Task: estimate the RPBE on rescaled r2SCAN geometries result for the Ti-F complex (substitutional Ti and off-center substitutional F on two Ru sites) in Ru (P63/mmc) (96-atom host supercell) (remark: the same calculation in r2SCAN missed its lab check on indium's pairs in Cu and Ag; may include binding to the vacancy beside F; the interaction reaches far, so further shells and periodic images may matter).
Answer: maximum binding energy among the configurations examined (attraction positive) 0.907 eV